Nb$_4$Al$_4$Si$_2$C$_9$ (P-3m1) by DFT (r2SCAN) => ρ 5.07 g cm⁻³, E$_{compound}$ − E$_{competing}$ phases 59 meV/atom, cohesive energy per atom 6.56 eV atom⁻¹, total density of states (TDOS) at E$_F$ 0.15 per eV per atom
Ca$_2$Zr$_5$O$_{12}$ (P-1) by DFT (PBE) => ρ 4.92 g cm⁻³, E$_{compound}$ − E$_{competing}$ phases 17 meV/atom, cohesive energy per atom 7.14 eV atom⁻¹
vacancy-ordered double perovskite cesium hexachloropalladate (Fm-3m) by DFT (PBE) => ρ 3.30 g cm⁻³, E$_{compound}$ − E$_{competing}$ phases -104 meV/atom, cohesive energy per atom 2.78 eV atom⁻¹
NiCoF$_6$ (P2/c) by r2SCAN+U => ρ 4.28 g cm⁻³, E$_{compound}$ − E$_{competing}$ phases 17 meV/atom
La$_2$Pd$_2$In (P4/mbm) by DFT (PBE) => ρ 7.98 g cm⁻³, E$_{compound}$ − E$_{competing}$ phases -72 meV/atom, cohesive energy per atom 4.48 eV atom⁻¹, total density of states (TDOS) at E$_F$ 0.66 per eV per atom
LuMn4GeP (Pmn21) by DFT (r2SCAN) => ρ 7.76 g cm⁻³, E$_{compound}$ − E$_{competing}$ phases 42 meV/atom, cohesive energy per atom 4.06 eV atom⁻¹, total density of states (TDOS) at E$_F$ 0.55 per eV per atom
Sm$_3$Bi (Pm-3m) by DFT (r2SCAN) => ρ 9.18 g cm⁻³, E$_{compound}$ − E$_{competing}$ phases 130 meV/atom, total density of states (TDOS) at E$_F$ 1.16 per eV per atom
GdYSc2O6 (Pmc21) by DFT (PBE) => ρ 5.69 g cm⁻³, E$_{compound}$ − E$_{competing}$ phases 25 meV/atom, cohesive energy per atom 7.00 eV atom⁻¹
BaLaBiNiO$_6$ (I-4) by r2SCAN+U => ρ 7.72 g cm⁻³, E$_{compound}$ − E$_{competing}$ phases 38 meV/atom
Bi$_2$SnTe$_4$ (R-3m) by r2SCAN+rVV10 => ρ 7.29 g cm⁻³, E$_{compound}$ − E$_{competing}$ phases 0 meV/atom, cohesive energy per atom 2.93 eV atom⁻¹; vs expt.: density 7.49 g/cm³ (trigonal, calculated from lattice parameters)
SmCuP$_2$ (I4/mmm) by DFT (PBE) => ρ 6.46 g cm⁻³, E$_{compound}$ − E$_{competing}$ phases 32 meV/atom, total density of states (TDOS) at E$_F$ 0.21 per eV per atom
MoN (molybdenum mononitride) (Cmce), no spin by DFT (r2SCAN) => ρ 9.06 g cm⁻³, cohesive energy per atom 5.73 eV atom⁻¹, total density of states (TDOS) at E$_F$ 0.316 per eV per atom; vs expt.: MoN (hexagonal): density 9.2 g/cm³ (298 K)
HfRu$_2$P$_2$ (I4/mmm) by DFT (PBE) => ρ 9.99 g cm⁻³, E$_{compound}$ − E$_{competing}$ phases 92 meV/atom, cohesive energy per atom 6.16 eV atom⁻¹, total density of states (TDOS) at E$_F$ 0.35 per eV per atom
SrBiSnI$_4$ (R-3m) by r2SCAN+rVV10 => ρ 5.25 g cm⁻³, E$_{compound}$ − E$_{competing}$ phases 31 meV/atom, cohesive energy per atom 2.99 eV atom⁻¹
Tl$_2$HgF$_6$ (P4mm) by DFT (r2SCAN) => ρ 6.84 g cm⁻³, cohesive energy per atom 2.94 eV atom⁻¹
Li$_3$AsF$_6$ (P1) by DFT (r2SCAN) => ρ 3.15 g cm⁻³, E$_{compound}$ − E$_{competing}$ phases 36 meV/atom, cohesive energy per atom 4.06 eV atom⁻¹
Sc5Rh2Cd5 (F-43m), no spin by DFT (r2SCAN) => ρ 6.55 g cm⁻³, cohesive energy per atom 3.51 eV atom⁻¹, total density of states (TDOS) at E$_F$ 0.684 per eV per atom
tetragonal calcium titanium trioxide (I4/mcm) by DFT (r2SCAN) => ρ 4.04 g cm⁻³, E$_{compound}$ − E$_{competing}$ phases 18 meV/atom, cohesive energy per atom 6.49 eV atom⁻¹; vs expt.: CaTiO3 (perovskite, Pnma): density 4.03 g/cm³ (293 K)
ZnFeF$_5$ (C2/c) by r2SCAN+U+rVV10 => ρ 4.19 g cm⁻³, E$_{compound}$ − E$_{competing}$ phases 58 meV/atom
YOs$_2$B$_2$ (Fddd) by DFT (PBE) => ρ 11.09 g cm⁻³, E$_{compound}$ − E$_{competing}$ phases -6 meV/atom, cohesive energy per atom 7.16 eV atom⁻¹, total density of states (TDOS) at E$_F$ 0.32 per eV per atom
KFeCl$_4$ (potassium tetrachloridoferrate(III)) (P1) by r2SCAN+U+rVV10 => ρ 2.33 g cm⁻³
CrPO$_4$ (chromic phosphate) (Imma) by r2SCAN+U => ρ 3.43 g cm⁻³, E$_{compound}$ − E$_{competing}$ phases -40 meV/atom
Mn$_3$Si$_2$F$_6$ (R-3m) by r2SCAN+U => ρ 3.35 g cm⁻³, E$_{compound}$ − E$_{competing}$ phases 336 meV/atom
CsAsF$_6$ (caesium hexafluoroarsenate) (R-3m) by DFT (PBE) => ρ 3.47 g cm⁻³, E$_{compound}$ − E$_{competing}$ phases -256 meV/atom, cohesive energy per atom 3.78 eV atom⁻¹
BiPd$_2$AuO$_6$ (Cmmm) by r2SCAN+rVV10 => ρ 9.32 g cm⁻³, cohesive energy per atom 3.89 eV atom⁻¹, total density of states (TDOS) at E$_F$ 0.216 per eV per atom
FeCrO$_2$(OH)$_2$ (P2$_1$) by r2SCAN+U => ρ 4.45 g cm⁻³, E$_{compound}$ − E$_{competing}$ phases 5 meV/atom
Hf5Sn2Se12 (C2/m) by r2SCAN+rVV10 => ρ 6.19 g cm⁻³, E$_{compound}$ − E$_{competing}$ phases 73 meV/atom, cohesive energy per atom 5.08 eV atom⁻¹
MnH2 (I4/mmm) by DFT (r2SCAN) => ρ 5.10 g cm⁻³, cohesive energy per atom 2.68 eV atom⁻¹, total density of states (TDOS) at E$_F$ 0.176 per eV per atom
La$_2$Pt$_6$Au (R-3m) by DFT (r2SCAN) => ρ 15.64 g cm⁻³, E$_{compound}$ − E$_{competing}$ phases -3 meV/atom, cohesive energy per atom 5.98 eV atom⁻¹, total density of states (TDOS) at E$_F$ 0.60 per eV per atom
KLa$_4$BiSe$_8$ (I-4) by DFT (r2SCAN) => ρ 6.20 g cm⁻³, E$_{compound}$ − E$_{competing}$ phases 51 meV/atom, cohesive energy per atom 4.68 eV atom⁻¹
CeNiGa (P-62m) by DFT (r2SCAN) => ρ 8.29 g cm⁻³, E$_{compound}$ − E$_{competing}$ phases -44 meV/atom, cohesive energy per atom 4.42 eV atom⁻¹, total density of states (TDOS) at E$_F$ 0.64 per eV per atom
TaMn$_4$Ni (P4/mmm) by DFT (r2SCAN) => ρ 8.92 g cm⁻³, cohesive energy per atom 4.36 eV atom⁻¹, total density of states (TDOS) at E$_F$ 0.541 per eV per atom